DFT results

intermetallic Ta₂CuPdAl₂ (space group C2/m, #12) was studied in HSE03, where its density of electronic states g(E) within roughly 0.2 eV on either side of the Fermi level equals 0.515 states/eV per atom.
La3Zn2Ga (space group P4/mmm) was studied in optB86b-vdW, where its theoretical bandgap energy equals 0.00 eV.
Within r2SCAN+D3(BJ), MoNbS2Se2 (space group Amm2) is found to have a density of electronic states g(E) within roughly 0.4 eV on either side of the Fermi level of 0.466 states/eV per atom.
AlBGaSb₃ (space group Imm2, #44) was studied in PBEsol, where its Debye characteristic temperature from elastic data equals 296.4 K.
AsIn₅NP₃ (space group Imm2, #44) was studied in HSE06, where its theoretical lowest direct bandgap equals 0.555 eV.
Within PET-OMat-S (machine-learned potential), Au₃BrSe₃Te (space group R3m, #160) is found to have a C44 of 3.38 GPa, a frequency of the highest optical mode at Γ in the computed cell of 219.5 cm-1 and a polycrystalline Poisson's ratio ν (Hill average) of 0.284.
Ca2Ga2In (space group Immm) was studied in PBEsol, where its bulk modulus B0 equals 46 GPa.
Within PBEsol, FrScTe2 (space group P63/mmc) is found to have a formation energy per atom of -1.20 eV atom⁻¹.